Q: What does r²SCAN give for BaScSn(100) surface [No. 129] (film thickness 9.9 Å)?
A: The electron work function is 2.94 eV.

Q: What does r²SCAN give for the (100) surface of Pd2CuAl [I4/mmm] (6.0 Å film)?
A: The electron work function is 4.60 eV.

Q: What does GGA-PBEsol give for a slab cut parallel to the (010) plane of Ca2PtP (slab thickness of about 9 Å, surface indexed in the ordered cell)?
A: The electron work function is 2.94 eV.

Q: What does DFT-LDA give for the (110) surface of Ca5Ag [P4/mmm] (8.0 Å film)?
A: The electron work function is 1.93 eV.

Task: estimate the r²SCAN result for Hf3N2(10-11) surface [No. 167] (film thickness 6.8 Å).
Answer: electron work function 3.06 eV

Q: What does GGA-PBEsol give for the (100) surface of NaCuZrTe3 [Pnma] (7.4 Å film)?
A: The electron work function is 3.37 eV.

Task: estimate the HISS result for a slab cut parallel to the (010) plane of CaPtGa2 (thickness of about 10 Å, with substitution of the outermost Ca by Eu).
Answer: electron work function 2.70 eV

Task: estimate the HISS result for MoRu4Al3(100) surface [No. 139] (film thickness 6.4 Å).
Answer: electron work function 4.80 eV

Task: estimate the OFR2 result for Pd2Au(001) surface [No. 15] (film thickness 4.6 Å).
Answer: electron work function 5.35 eV

Q: What does r2SCAN+SOC give for BaY4In5(110) surface [No. 123] (film thickness 8.0 Å)?
A: The electron work function is 3.54 eV.

Q: What does r2SCAN+SOC give for the (100) surface of Au4AgSn [C2/m] (9.6 Å film)?
A: The electron work function is 4.85 eV.

Q: What does r²SCAN give for WCo3(100) surface [No. 139] (film thickness 5.3 Å) (remark: doubtful)?
A: The electron work function is 4.58 eV.

Q: What does HISS give for MoIr2Al(110) surface [No. 123] (film thickness 4.0 Å)?
A: The electron work function is 4.84 eV.

Task: estimate the GGA-PBEsol result for Ti5VGa6(001) surface [No. 71] (film thickness 17.5 Å).
Answer: electron work function 4.08 eV

Q: What does optB88-vdW give for BaMg2AgGa(100) surface [No. 107] (film thickness 4.7 Å)?
A: The electron work function is 2.91 eV.

Q: What does r2SCAN+D3(BJ) give for the (10-11) surface of La4Ga2Al [R-3m] (8.8 Å film)?
A: The electron work function is 2.68 eV.

Q: What does HSE give for ZrTiCoPd(110) surface [No. 99] (film thickness 4.2 Å)?
A: The electron work function is 3.74 eV.

Task: estimate the HSE result for Ti6CuTe2(10-10) surface [No. 189] (film thickness 6.1 Å).
Answer: electron work function 3.68 eV

Task: estimate the GGA-PBEsol result for BaIrO3(10-10) surface [No. 186] (film thickness 9.9 Å).
Answer: electron work function 2.85 eV

Q: What does r2SCAN+SOC give for the (010) surface of Pd3Au2Al [Cmmm] (18.6 Å film)?
A: The electron work function is 4.94 eV.

Q: What does mBEEF give for the (110) surface of Hf2MoRu [P4/mmm] (4.6 Å film)?
A: The electron work function is 3.87 eV.

Q: What does GGA-PBEsol give for SrRhZnIn(11-20) surface [No. 160] (film thickness 4.4 Å)?
A: The electron work function is 3.17 eV.

Q: What does r²SCAN give for the (001) surface of Nb2Sn [I4/mmm] (9.1 Å film)?
A: The electron work function is 3.50 eV.

Task: estimate the DFT-LDA result for a slab cut parallel to the (10-10) plane of Ca3RhIn3Ge2 (film thickness ~13 Å, plane indexed on the ordered lattice, Sr replacing the outermost Ca atoms).
Answer: electron work function 2.38 eV